Calculated properties

Formula  Space group  Method  Result
Ag4Ga2Sc3  C2/m, monoclinic  r²SCAN  Ga 4p orbital occupancy per atom 2.9; EF-referenced center of mass of the occupied Ga 4p partial DOS -2.53 eV
Ca3Ir2Sn4  C2/m, monoclinic  r²SCAN  mean net atomic charge of Ca from Bader analysis 1.41 e; mean net atomic charge of Ir from Bader analysis -1.54 e; mean net atomic charge of Sn from Bader analysis -0.29 e
AuPd2  Immm, orthorhombic  r²SCAN  average volume of palladium atoms by Bader partitioning 15.1 Å3; average volume of gold atoms by Bader partitioning 17.1 Å3
Al2MnO24P6Sb2  P21/c, monoclinic  r2SCAN+U  shortest P–O bond length 1.49 Å; shortest Al–O bond length 1.84 Å; shortest Sb–O bond length 1.93 Å; shortest Mn–O bond length 2.21 Å
FO3PZn  P-1, triclinic  r²SCAN  conduction-band density-of-states effective mass 0.54 m0; effective density of states at the conduction band edge at 300 K 9.9e+18 cm^-3; energy offset of the second conduction band from the first 1.42 eV; valence-band hole effective mass 3.5 m0; mdh* 4.7 m0; effective DOS Nv (T = 300 K) 2.5e+20 cm^-3
Sr3Fe2ZrO9  P-3m1  r2SCAN+U  volume per atom 12 Å^3/atom
Fe6Pd12N  R-3m  r²SCAN  Fe local moment 3.23 μ_B; N local moment 0.17 μ_B
LaNiPdGe2  P4/nmm  r²SCAN  shortest Ni–Ge bond length 2.39 Å; shortest Pd–Ge bond length 2.56 Å; shortest La–Ge bond length 3.19 Å